DFT results

trigonal AgLiClBr [P3m1], +1% biaxial strain in the (10-10) plane by PET-OMAD-S (machine-learned potential) (remark: without LO-TO splitting) → highest phonon wavenumber at q = 0 (without LO–TO splitting) 274 1/cm